1. the reaction RuCp2* → Ru(Cp)* + (Cp)* on Ru(0001) precovered with 7.5 NH per nm², 1.59 nm² cell: optB88-vdW//rev-vdW-DF2 (remark: the same calculation in rev-vdW-DF2 missed its lab check on clean surfaces' barriers; the barrier may be too high, as the path starts above the reactants' lowest state; DFT didn't follow the whole path; it binds differently on the clean surface; the clean surface's value is doubtful) energy of the transition state less that on the clean surface, both relative to the gas 0.73 eV